Compound; Space group; Theory; E_f [eV per atom]
WTa2SiC4; P3m1, no. 156; RPA@r2SCAN; 0.18
Fe4TmBaO7; P1, no. 1; PBE+U; -2.27
Nb4C5; I4/m, no. 87; r2SCAN; -0.18
GaTa2C MAX phase; P63/mmc, no. 194; SOGGA; -0.60